Calculations on Mg5S4Te (I4/m) with DFT (PBEsol) yield an E_f of -1.31 eV per atom.

With PBE+D3(BJ), we obtain for CuPt-ordered InP0.5As0.5 an E_f of -0.19 eV per atom.

Calculations on In7PAs3Sb3 (Imm2, no. 44) with PET-OMAD-S (machine-learned potential) yield an E_f of -0.12 eV per atom.

Calculations on Pb2CdSeTe2 (P3m1, no. 156) with DFT (PBEsol) yield an E_f of -0.24 eV per atom.

Calculations on ZrHfSi2O8 (P1, no. 1) with MACE-MPA-0 (machine-learned potential) yield an E_f of -3.15 eV per atom.

With SevenNet-0 (machine-learned potential), we obtain for Pd2PtNiSi4 (Pm) an E_f of -0.56 eV per atom.

With PET-MAD-S 1.6+D3(BJ) (machine-learned potential), we obtain for ordered Ga0.5Al0.5N (P4/mmm, no. 123) an E_f of -0.90 eV per atom.

With rev-vdW-DF2, we obtain for the strontium tin sulfide SrSnS3 (R3m, no. 160) an E_f of -0.93 eV per atom.

With DFT (PBE), we obtain for the Mn-Fe-Pt-Ni compound MnFe2Pt4Ni5 (Pmm2, no. 25) (remark: doubtful: it includes the strain energy of another functional's geometry) an E_f of -0.16 eV per atom.

Calculations on the barium strontium tin sulfide BaSrSn2S6 (P-6m2, no. 187) with DFT (PBE) yield an E_f of -0.93 eV per atom.

With DFT (PBE), we obtain for the indium gallium aluminum antimonide In3Ga3Al2Sb8 (P3m1, no. 156) an E_f of -0.12 eV per atom.

With DFT-LDA, we obtain for Sc4In3AlN8 (Pm) (remark: doubtful: it includes the strain energy of another functional's geometry) an E_f of -1.33 eV per atom.

With rev-vdW-DF2, we obtain for the manganese copper phosphide MnCuP (P-62m, no. 189) (remark: doubtful: it includes the strain energy of another functional's geometry) an E_f of -0.14 eV per atom.

Calculations on BiPTe (P3m1, no. 156) with r²SCAN+D3(BJ) (remark: doubtful: it includes the strain energy of another functional's geometry) yield an E_f of 0.11 eV per atom.

With MACE-MPA-0 (machine-learned potential), we obtain for Ba6CN2Te (P-6m2, no. 187) an E_f of -0.19 eV per atom.

Calculations on the cobalt platinum copper boride Co3Pt3Cu6B5 (P-62m, no. 189) with DFT (PBE) yield an E_f of 0.04 eV per atom.

Calculations on the Ca-Hf-Mn-Bi compound Ca2HfMnBi4 (P-4m2, no. 115) with PET-OMat-S (machine-learned potential) yield an E_f of -0.31 eV per atom.

With MACE-MPA-0 (machine-learned potential), we obtain for ordered WSe1.5Te0.5 (Pmn21, no. 31) (remark: doubtful: it includes the strain energy of another functional's geometry) an E_f of -0.41 eV per atom.

With DFT (PBEsol), we obtain for the hafnium titanium nitride HfTi2N3 (Immm, no. 71) an E_f of -1.94 eV per atom.

With PBE+U, we obtain for the vanadium bismuth aluminum oxide V2Bi2Al2O9 (Pbam, no. 55) an E_f of -2.55 eV per atom.

Calculations on ordered MoS0.5Se1.5 (P3m1, no. 156) with DFT (PBE) (remark: doubtful: it includes the strain energy of another functional's geometry) yield an E_f of -0.70 eV per atom.

With r2SCAN meta-GGA, we obtain for InGaPSb (R3m) (remark: doubtful: it includes the strain energy of another functional's geometry) an E_f of -0.17 eV per atom.

With DFT (PBE), we obtain for the copper zinc oxide CuZnO2 (P3m1, no. 156) (remark: doubtful: it includes the strain energy of another functional's geometry) an E_f of -0.89 eV per atom.

Calculations on TiCrCN (Pm, no. 6) with DFT (PBEsol) yield an E_f of -0.89 eV per atom.

Calculations on the hafnium platinum selenide HfPtSe4 (P2/m, no. 10) with rVV10 yield an E_f of -0.73 eV per atom.

Calculations on ordered WS1.5Se0.5 (P-6m2, no. 187) with PBE+D3(BJ) yield an E_f of -0.84 eV per atom.

With LAK, we obtain for ordered Zr0.5Ti0.5S2 (P-3m1, no. 164) (remark: doubtful: it includes the strain energy of another functional's geometry) an E_f of -1.61 eV per atom.

Calculations on Li2GeWSe6 (R3, no. 146) with DFT (PBEsol) yield an E_f of -0.45 eV per atom.

With LAK, we obtain for the lanthanum bismuth aluminum oxide La3BiAl2O9 (P4/mmm, no. 123) (remark: doubtful: it includes the strain energy of another functional's geometry) an E_f of -2.89 eV per atom.

Calculations on the ruthenium iron carbide RuFe3C4 (R3, no. 146) with PET-OMat-S (machine-learned potential) yield an E_f of 0.53 eV per atom.

With DFT (PBEsol), we obtain for Pb5S2Te3 (I4/mmm) an E_f of -0.39 eV per atom.

With DFT-LDA, we obtain for ordered Cd0.5Zn0.5H2 (Cmmm, no. 65) an E_f of 0.14 eV per atom.